{"formula": "α-cristobalite SiO2(101) surface with 4.9 single silanol groups per nm²", "case": "band of the O-H stretch of hydrogen-bonded OH2 bonded to Y (one mode per cell) at the reacting site before the step Y-O-H* + HfCl4 → Y-O-HfCl3* + HCl (earlier: YCp3 binds at O-H and loses Cp as CpH, then H2O replaces the grafted group's Cp with OH, releasing CpH (twice)), in-plane cell area of 1.6 nm²", "xc": "r2SCAN+rVV10", "remark": "not checked against measurements; one OH had gained or lost an atom beforehand, which the equation doesn't show; noisy force constants", "infrared intensity (per cell, field normal to the surface) [km/mol]": 140}